TaP(103) [I4_1md]/HfS3(001) [P2_1/m] Schottky contact | r2SCAN+rVV10 with HSE06 band edges (remark: this method failed a lab check: a barrier's change between two metals on one substrate) | Schottky barrier to the conduction band: 0.37 eV | Schottky barrier to the valence band: 1.56 eV